Q: What does PBEsol on HSE06 geometries give for Sc on La's site in hexagonal La2O3 (P-3m1) (charge +1, spin 1/2, about Cs symmetry, nucleus: La with 7 O at 2.30 to 2.74 Å, 2.74 Å from the atom with the most spin) (remark: the isotropic part lacks core polarization)?
A: The isotropic ¹³⁹La hyperfine coupling a is -21.4 MHz and the axial ¹³⁹La hyperfine coupling b (A∥ = a + 2b) is 16.3 MHz.